First-principles data

compound; space group; case; method; remark; result
MgZnO2 (space group 26, Pmc2₁) with an Zr concentration of 6.6×10²⁰ cm⁻³ on Mg sites (3.12% of them); -; ordered alloy, periodic array of neutral dopants, at the undoped r2SCAN lattice, no spin-orbit coupling; LAK on r2SCAN geometries; the same calculation in HSE06 missed its lab check; "εF − εv 3.874 eV; upward shift of the absorption onset energy 1.029 eV; electron effective mass from the plasma frequency 0.507 m_0; bare plasma energy 1.90 eV"
shorted FeCAP made of (001)-oriented Pca21 Hf0.5Zr0.5O2 and Mo(110) electrodes; -; 8 cation planes thick, ordered alloy, bcc Mo strained to fit the film, single domain, polarization counted from cubic fluorite, with In in place of all the outermost cations and 1/2 O removed for each outermost cation at its top interface, polarized away from the top interface; RPBE on r2SCAN+rVV10 geometries; "the same calculation in HSE06 missed its lab check; an interface reacted"; "electron barrier height for polarization directed away from the interface 3.03 eV; conduction-band offset from the electrode Fermi level (P toward the interface) 1.24 eV; hole Schottky barrier height with polarization pointing away from the interface 1.00 eV; hole SBH at the interface on the head side of the polarization vector 2.79 eV"
Rh (fcc) sigma-7 (321)[-111] symmetric tilt grain boundary with Sn solute; -; one solute atom per 0.81 nm²; r2SCAN; "not checked against measurements; the host has moments that may be an artifact"; free surface segregation energy E_seg (bulk Rh substitutional reference, most stable site on either fracture surface, exothermic negative) -1.84 eV
rhombohedral perovskite lanthanum aluminum oxide; -; Hf–vacancy defect pair (Hf_Al–V_O), in its lowest form at each charge; DD-r2SCAN; "rough, as the host's stress is far from linear; not checked against measurements"; "pressure dependence of the (+1/0) level above EV, d(ET − EV)/dP 1 meV/GPa; pressure dependence of the (+1/0) level depth below EC, d(EC − ET)/dP -9 meV/GPa"
individual Cl atom on the (0001) surface of Zr; -; -; transition-state theory on RPBE with PBEsol's prefactor; "the same calculation in r2SCAN+rVV10 missed its lab check on barriers; the program warned about an electronic state; the slab's magnetism may be an artefact"; "surface-diffusion hop rate per path, lowest-barrier direction, 25 °C 5.6e+09 s⁻¹; surface-diffusion hop rate per path, lowest-barrier direction, 100 °C 2e+10 s⁻¹; surface-diffusion hop rate per path, lowest-barrier direction, 250 °C 8.2e+10 s⁻¹"
tetragonal SrTiO3; I4/mcm; vanadium (V, which isn't a vacancy) on Ti's site, charge 0, spin 1/2, about C1 symmetry; r2SCAN on HSE06 geometries; some of the distortion may be the host's own; "summed spin population Σρ(O) 0.01 electrons; summed spin population Σρ(Sr) 0.01 electrons; summed spin population Σρ(Ti) 0.10 electrons; summed spin population Σρ(V) 0.88 electrons"
amorphous In-Zn oxide (In:Zn = 1:5); -; "Zn atom (bonded to 4 O; to 5 O without the defect; 3.91 Å from the defect) at an O vacancy (charge +2; the missing O was bonded to 4 Zn; nearest metals Zn at 2.0 Å, Zn at 2.1 Å, Zn at 2.3 Å, Zn at 2.5 Å and Zn at 3.3 Å)"; r2SCAN; "not checked against measurements; a learned potential made the glass; includes a lasting rearrangement of the glass; without the cell's charged background, about 0.2 eV higher per unit of positive charge; with the core hole its sign may differ"; "initial-state ΔBE(Zn 1s) vs. the Zn mean in the defect-free film -0.15 eV; change in the atom's initial-state Zn 1s binding energy on introducing the defect 0.35 eV"
cubic boron monoarsenide (BAs); F-43m; substitutional Ge on the As site at the B-core 90° Shockley partial, Burgers vector 1/6⟨112⟩, line along ⟨110⟩, glide plane (111), core structure: glide set, with the double-period reconstruction, one defect per 13.5 Å of line; r2SCAN; -; "nearest-neighbour distance of Ge in the bulk, charge state -1 2.07 Å; Löwdin atomic charge on Ge in the bulk (q = -1) 0.41 e"
HCO adsorbed on the (111) face of iridium with an existing adlayer of 1.2 EtCp/nm²; -; 1.61 nm² cell; rev-vdW-DF2; "this method missed its lab check on clean surfaces; the clean surface's cell may differ in width"; E_ads − E_ads(clean surface), positive if weaker 0.05 eV
bilayer WSSe along the AbA BcB → AbA CaC sliding path (bottom layer S-W-Se, top layer Se-W-S, read upward); -; under a vertical pressure of 4 GPa, sites lettered from the bottom, anions in capitals; r2SCAN+rVV10; not checked against measurements; "maximum lateral force per unit area during interlayer sliding 1001 MPa; 2D elastic stiffness constant C11 of the monolayer 145.4 N/m; 2D elastic stiffness constant C12 of the monolayer 30.0 N/m"
monoclinic hafnium dioxide; P21/c; C–Si defect pair (C_O–Si_Hf), on the O site with 4 Hf neighbours at a mean 2.20 Å, net spin 0 μB at charge 0 and 1 μB at charge -1; DD-r2SCAN; "it has rearranged away from the named sites; one charge is never the lowest (negative U); a lower electronic state was found; one vibration describes it poorly; the carrier changes its orbital on the way; such barriers missed their lab check, and real ones can be far lower"; Marcus activation energy for electron capture by the defect in charge state 0 0.02 eV
reaction CoCp2(g) + 2 SiH3N(CH3)2(g) → CoSi2(s) + 2 CH3NCH2(g) + 5 C2H2(g) + 4 H2(g); -; -; optB88-vdW//rev-vdW-DF2; this method missed its lab check, putting depositions too far uphill; "E_elec(products) − E_elec(reactants) 11.28 eV; ΔG_rxn (200 °C, each gas at 1 bar) 4.94 eV; ΔG_rxn (300 °C, each gas at 1 bar) 3.80 eV; ΔG_rxn (400 °C, each gas at 1 bar) 2.65 eV"
gas-phase ligand exchange NbH3Cp2 + AlCl3 → NbH3CpCl + AlCpCl2; -; -; ωB97M-V//ωB97X-D3(BJ); not checked against measurements; "ΔH of reaction at 298 K 134.2 kJ mol⁻¹; molar Gibbs energy change on reaction at 100 °C and a pressure of 1 bar 116.5 kJ mol⁻¹; molar Gibbs energy change on reaction at 200 °C and a pressure of 1 bar 112.1 kJ mol⁻¹; molar Gibbs energy change on reaction at 300 °C and a pressure of 1 bar 107.8 kJ mol⁻¹; molar Gibbs energy change on reaction at 400 °C and a pressure of 1 bar 103.4 kJ mol⁻¹"
beta-trisilicon tetranitride; -; substitutional Ir on the Si site, charge -2, spin 1/2, about C1 symmetry, nucleus: Si with 4 N at 1.63 to 1.77 Å, 3.04 Å from the atom with the most spin; r2SCAN on HSE06 geometries; "the ground state is unsure; the isotropic part lacks core polarization"; "²⁹Si isotropic hyperfine coupling constant -13.5 MHz; ²⁹Si anisotropic HFCC A_aniso (A∥ = A_iso + 2A_aniso) -1.04 MHz"
gaseous WOCl4(OMe2); -; name: tetrachloro(dimethyl ether)oxotungsten; binary-encounter-Bethe (BEB) theory on G0W0 levels//ωB97X-D3(BJ); not checked against measurements; "electron collisional ionisation rate coefficient in a Maxwellian plasma with kT_e = 2 eV 4.7e-16 m³/s; electron collisional ionisation rate coefficient in a Maxwellian plasma with kT_e = 3 eV 4.6e-15 m³/s; electron collisional ionisation rate coefficient in a Maxwellian plasma with kT_e = 5 eV 3.3e-14 m³/s; electron collisional ionisation rate coefficient in a Maxwellian plasma with kT_e = 10 eV 1.8e-13 m³/s"
orthorhombic calcium monosilicide (CaSi); Cmcm; O–vacancy defect pair (O_i–V_Ca); PBEsol + defect scattering theory; "not checked against measurements; only metastable, as the same atoms are lower as a pair"; Tr(Δρ0)/(3c) (c → 0) 49.5 μΩ cm per at.%
cubic Y2O3; Ia-3; Si on Y's site, charge 0, spin 1/2, on the Y site with 6 O at a mean 2.28 Å, about C1 symmetry, nucleus: Y with 6 O at 2.22 to 2.75 Å, 3.9 Å from the atom with the most spin; HSE06; "hardly checked against measurements for such a metal; this charge is never the stable one; the orbital term is left out, and may be large; the isotropic part lacks core polarization"; "isotropic HFCC of ⁸⁹Y -67.9 MHz; ⁸⁹Y uniaxial hyperfine constant (A∥ − a_iso)/2 -5.18 MHz"
the reaction Ni(EtCp)2(g) + 2 SiH2I2(g) → NiSi2(s) + 2 cyclo[C(CHCH3)CHCHCHCH](g) + 3 H2(g) + 2 I2(g); -; -; optB88-vdW//rev-vdW-DF2; this method missed its lab check, putting depositions too far uphill; "E_elec(products) − E_elec(reactants) 2.90 eV; ΔG_rxn (200 °C, each gas at 1 bar) 0.22 eV; ΔG_rxn (300 °C, each gas at 1 bar) -0.26 eV; ΔG_rxn (400 °C, each gas at 1 bar) -0.74 eV"
wurtzite zinc monoxide; -; Cu–S defect pair (Cu_Zn–S_O), charge 0, spin 1/2, about Cs symmetry, nucleus: Cu with 3 O at 1.91 to 2.12 Å and 1 S at 2.22 Å, part of the defect and with the most spin; PBEsol on HSE06 geometries; "transition-metal guests' couplings missed their lab check; the orbital term is left out, and may be large"; ⁶³Cu anisotropic hyperfine constant b (A∥ = a + 2b) -174 MHz
amorphous indium gallium oxide with an atomic In:Ga ratio of 1:2; -; "In atom (bonded to 5 O; 2.78 Å from the defect) at an O vacancy holding one H (charge -1; as H on metal; the missing O was bonded to 1 In and 2 Ga; nearest metals Ga at 1.5 Å, In at 1.6 Å, Ga at 2.3 Å, Ga at 3.3 Å and In at 3.4 Å)"; r2SCAN; "such values missed their lab check, which had only other elements; a learned potential made the glass; metals trap two of the electrons, and in HSE06 such forms are almost never as stable as charge +1"; "C_Q (e²qQ/h) of ¹¹⁵In -102 MHz; quadrupolar asymmetry parameter ηQ 0.48"
gaseous AsMe2(OSiMe3); -; name: dimethyl(trimethylsiloxy)arsine; G0W0@ωB97X-D3(BJ)//ωB97X-D3(BJ); -; "negative of the energy of occupied level 13 relative to vacuum, counted from the highest, degenerate levels grouped 15.8 eV; negative of the energy of occupied level 14 relative to vacuum, counted from the highest, degenerate levels grouped 18.4 eV"
cleavage of the gallium-nitrogen (Ga-N) bond of the GaN model cluster GaCl2(H2O)-NHGa(OH)2(H2O) by H2O2 in water, the O-O bond of H2O2 remaining whole; -; 3 further explicit waters, etchant at 1 mol/L, a path on which the metal first binds the new group; LC-ωPBE-D3(BJ)/SMD//B3LYP-D4; "this method missed its lab check; includes the metal's uptake of water; the metal may hold too few waters; forms with a further bridge, which can be much lower, were left out"; "free energy of the pre-reaction complex with respect to the isolated reactants at 25 °C 4.8 kJ mol⁻¹; activation free energy ΔG‡ from the isolated reactants to TS1 at 25 °C (H transfer with formation of the Ga-O bond) 39.2 kJ mol⁻¹; free energy at 25 °C of the intermediate with the bond unbroken and a new non-aqua ligand on the metal centre, relative to the isolated reactants 4.0 kJ mol⁻¹; ΔG(isolated reactants → transition state 2) for cleavage of the Ga–N bond at 25 °C 86.4 kJ mol⁻¹; relative Gibbs energy of the post-reaction complex (25 °C, separated reactants as zero) -0.2 kJ mol⁻¹"
orthorhombic iridium monosilicide (IrSi); Pnma; diffusion of interstitial F, at rest F takes a site of Si and pushes that atom out, at the highest saddle for diffusion in three dimensions, F next to 2 Si and 3 Ir; r2SCAN; -; "energy ħω of the lower of the two F modes transverse to the diffusion path (frozen lattice) 23 meV; vibrational quantum of F for the higher of two modes orthogonal to the reaction coordinate (rigid host) 46 meV"
[Ni(C10H12N2O8)(OH)]³⁻ dissolved in water; -; "octahedral, triplet, ligand bound by 2 amine N and 3 carboxyl O; ligand, in any protonation state: ethylenediaminetetraacetate"; B3LYP-D4/C-PCM with no outer waters; -; "shortest Ni–O bond distance to the ligand's carboxyl O 2.079 Å; max r(Ni–O) for bound carboxyl O 2.144 Å; minimum Ni–N_amine distance 2.140 Å; longest ligand Ni–N(amino) bond distance 2.213 Å; Ni–OOH distance 2.016 Å"